NaCl-type ScS(001), 12.9 Å thin film by DFT (PBE) -> density of states within about 0.2 eV of the Fermi energy 0.515 states/eV per atom